First-principles data

Pd₄As in P4̄2₁c, (101) facet, 7.6 Å thick by TM (remark: doubtful: it includes the strain energy of another functional's geometry) → surface energy per unit area 1.82 J/m2
NiCu₁₅ in P6̄m2, neutral oxygen at an interstitial site, periodic cell with 48 atoms by r2SCAN+rVV10 → electronic density of states near the Fermi level (within about 0.4 eV) 0.337 states/eV per atom
Ti5WGe2Si2 in Cmmm, (010) surface, 6.5 Å film by DFT-PBEsol → electronic density of states near the Fermi level (within about 0.2 eV) 0.812 states/eV per atom
ZrWSi, (001) film, about 8 Å thick (on the ordered crystal's own axes), with Ta for the outermost Zr by DFT-HSE06 → calculated band gap E_g 0.00 eV
Hf5Pt3 in P63/mcm, neutral Hf-on-Pt antisite, 32-atom cell, Pt-rich by MS-PBEl (remark: doubtful: it includes the strain energy of another functional's geometry) → E_form 4.95 eV
Hf₃Zr₄N₇ in R3, nitrogen-site carbon (site 2 of 3), sublattice concentration 1/14 by DFT-PBEsol → substitutional energy 1.58 eV
Sr₂IrCo in R3m by DFT-PBEsol → calculated band gap E_g 0.00 eV
SrBe₂N₂ in I4/mcm, (100) facet, 11.2 Å thick by DFT-r2SCAN → E_vac − E_VBM 4.86 eV
Mg2Cd3Te5 in Cm, neutral Te vacancy (site 2 of 5), 30-atom cell, from the pure elements by DFT-PBEsol → E_form 3.00 eV
CaTl₂Br₄ in C2/m, (100) facet, 18.3 Å thick by SevenNet-0 (machine-learned potential) → surface energy per unit area 0.05 J/m2
MgAg2TiS4 in I-4, (100) surface, 8.5 Å film by DFT-PBEsol → calculated band gap E_g 1.19 eV
H₂Cu₃O₂F₄ in P2₁/c, neutral copper vacancy (site 2 of 2), 44 atoms per supercell, pure elements as reference by DFT-r2SCAN (remark: not the ground state; doubtful) → E_form 3.38 eV